DFT results

anatase TiO2 was studied in rev-vdW-DF2, where its average electron effective mass equals 0.58 m_e. Measurements on it find an electron mass of 1 m_e (anatase, approximate).

Within DFT (LDA), ScAl4N5 (Immm) (-3.6% biaxial strain in the (001) plane) is found to have an average electron effective mass of 0.46 m_e.